Computed values

DFT (PBEsol) run on ScHf2Co4Si4 in C2/m, neutral Sc-on-Hf antisite, 33-atom cell, from the pure elements (remark: doubtful: it relaxed to a cell whose proportions differ from the given one's by over 8%) finished: E_f = 0.24 eV
DFT-LDA run on Sc-In-Al compound Sc3In2Al in P4/mmm, no. 123, neutral scandium-on-indium antisite defect, 24-atom simulation cell, with respect to the elemental phases finished: E_f = 0.88 eV
MACE-MPA-0 (machine-learned potential) run on Mg-Sc-Pd compound MgScPd6 in P4/mmm, no. 123, neutral palladium-on-magnesium antisite defect, 32-atom simulation cell, with respect to the elemental phases finished: E_f = 1.87 eV
SOGGA run on Ta-Rh-Co-Zn compound TaRhCoZn in I-4m2, no. 119, neutral zinc-on-rhodium antisite defect, 32-atom simulation cell, with respect to the elemental phases (remark: doubtful: it includes the strain energy of another functional's geometry) finished: E_f = 1.75 eV
SCAN run on RaAlO6I in P312, no. 149, neutral native oxygen interstitial, 27-atom simulation cell, with respect to the elemental phases (remark: doubtful: it includes the strain energy of another functional's geometry) finished: E_f = 2.72 eV
hybrid DFT (HSE06) run on In7PAs4Sb2 in R3m, no. 160, neutral indium vacancy (site 3 of 7), 42-atom simulation cell, with respect to the elemental phases (remark: doubtful: it includes the strain energy of another functional's geometry) finished: E_f = 2.13 eV
DFT (PBEsol) run on magnesium zinc aluminum oxide (MgZnAl4O8) in R3m, no. 160, neutral magnesium vacancy, 56-atom simulation cell, with respect to the elemental phases finished: E_f = 8.45 eV
DFT (PBEsol) run on tetragonal perovskite SrNbO3 in I4/mcm, no. 140, neutral hydrogen interstitial, 30-atom simulation cell, with respect to the elemental phases finished: E_f = 1.05 eV